cubic diamond (C), Ti$_{\mathrm{C}}$, charge +1, spin 1/2, about C1 symmetry, nucleus: C with 4 C at 1.52 to 1.55 Å, 3.86 Å from the atom with the most spin, the higher in isotropic coupling's size of 2 such
functional: DD-PBE0 on HSE06 geometries
isotropic HFCC for ¹³C: 13.8 MHz
b(¹³C) (where A∥ = a + 2b): 4.37 MHz
integrated spin magnetization in the atom's Voronoi volume: 0.030 electrons

3C-SiC, Fe$_{\mathrm{Si}}$, 3C polytype, charge +1, spin 1/2, about D2d symmetry, nucleus: C with 1 Fe at 1.89 Å and 3 Si at 1.91 to 1.92 Å, 1.89 Å from the atom with the most spin, mean of 4 alike
functional: r2SCAN on HSE06 geometries
remark: the ground state is unsure; may be spin-contaminated; in a test radical the isotropic part was over 25% off the all-electron value
isotropic HFCC for ¹³C: -22.0 MHz
b(¹³C) (where A∥ = a + 2b): -4.70 MHz